Calculated properties

Task: estimate the vdW-DF-cx result for Ti3Si5Ge (C2) (remark: doubtful: it includes the strain energy of another functional's geometry).
Answer: alloy formation enthalpy from the P6222 parent compounds TiSi<sub>2</sub> and TiGe<sub>2</sub> 12.35 meV/atom